DFT results

compound & symmetry & system & method & remark & photodiode electron mobility μn [cm2/V·s] & μh (photodiode) [cm2/V·s] \\
\hline
Mo6ScNa9O24 & R-3 & - & AMSET (on r2SCAN's bands) & - & 0.2 & 0.2 \\
GeSiSe3 & C2/m & wavelength: 940, thickness: 600, diameter: 5, bias: 1.2, gap: HSE06, bands: hse06, shift: -0.94 & AMSET (on HSE06's bands) & with an input set by hand & 107.2 & 20.9 \\